Computed values

When Hf2TiPd4Sb4 [I-42m] is calculated with r2SCAN (remark: signs depend on the cell's orientation), the frequency-doubling coefficient d14 is -140 pm/V.